Computed values

compound	space group	case	functional	remark	surface energy [J m-2]
LiMgBN₂	I4̄m2, No. 119	(100) surface, film 7.6 angstroms in thickness	revTPSS	doubtful: it includes the strain energy of another functional's geometry	0.7
PdCuSn₂	P3̄m1, No. 164	(112̄0) surface, film 4.1 angstroms in thickness	MACE-MPA-0 (machine-learned potential)	-	0.8
Fe₃RhPd₂	Cmmm, No. 65	(100) surface, film 7.5 angstroms in thickness	MS1	doubtful: it includes the strain energy of another functional's geometry	2.0
InBiSe₂	R3̄m, No. 166	(101̄0) surface, film 6.1 angstroms in thickness	DFT (PBEsol)	-	0.4
HfTaN2	P-3m1	(10-10) surface, 5.2 Å film	DFT (PBEsol)	-	1.9
Ba₂MgSO₆	Fm3̄m, No. 225	(110) surface, film 5.5 angstroms in thickness	DFT (PBEsol)	-	1.0
CrPdAs	Pnma, No. 62	(010) surface, film 7.5 angstroms in thickness	r2SCAN+rVV10	-	1.5
AuSn₂Bi	R3̄m, No. 166	(112̄0) surface, film 6.4 angstroms in thickness	PET-OMat-S (machine-learned potential)	-	0.5
Cu₂HgGeS₃Te	Cm, No. 8	(010) surface, film 4.0 angstroms in thickness	optB88-vdW	doubtful: it includes the strain energy of another functional's geometry	0.5
TiMnSb	Pnma, No. 62	(010) surface, film 5.7 angstroms in thickness	r2SCAN meta-GGA	doubtful	1.2
PbClBr	Pnma, No. 62	(110) surface, film 7.8 angstroms in thickness	SOGGA	doubtful: it includes the strain energy of another functional's geometry	0.2
InGa₂AsSb₂	Cm, No. 8	(010) surface, film 4.3 angstroms in thickness	DFT (PBEsol)	-	0.4
FePt₂Au	R3̄m, No. 166	(112̄0) surface, film 4.1 angstroms in thickness	r2SCAN meta-GGA	-	1.8
Hf3PTe3	P21/m	(010) surface, 3.8 Å film	vdW-DF-cx	doubtful: it includes the strain energy of another functional's geometry	1.1
Cs₂LiIrBr₆	P3̄m1, No. 164	(112̄0) surface, film 14.9 angstroms in thickness	DFT (PBEsol)	-	0.2
Au₅Cu₆Zn	Immm, No. 71	(001) surface, film 11.8 angstroms in thickness	PET-OMAD-S (machine-learned potential)	-	1.4
AuPb₃	I4̄2m, No. 121	(100) surface, film 9.0 angstroms in thickness	HSE06 hybrid DFT	doubtful: it includes the strain energy of another functional's geometry	0.5
La₄Ag₂O	I4/mmm, No. 139	(001) surface, film 15.1 angstroms in thickness	HSEsol	doubtful: it includes the strain energy of another functional's geometry	0.7
WRuNi₂	I4̄m2, No. 119	(100) surface, film 5.5 angstroms in thickness	PET-OMat-S (machine-learned potential)	-	2.8
KTlCl₄	I4₁/a, No. 88	(001) surface, film 3.8 angstroms in thickness	PBEsol+D3(BJ)	doubtful: it includes the strain energy of another functional's geometry	0.2
AgZnPS₄	I4̄, No. 82	(100) surface, film 8.5 angstroms in thickness	PET-OMat-S+D3(BJ) (machine-learned potential)	-	0.4
LaAg₃In₂	P6₃/mmc, No. 194	(101̄0) surface, film 8.3 angstroms in thickness	r2SCAN meta-GGA	-	0.9
AuCuSn₂	P3̄m1, No. 164	(101̄0) surface, film 11.0 angstroms in thickness	r2SCAN+SOC	doubtful: it includes the strain energy of another functional's geometry	0.7
Mg₂Cd₃S₄Te	R3m, No. 160	(112̄0) surface, film 4.2 angstroms in thickness	HSE06 hybrid DFT	-	0.3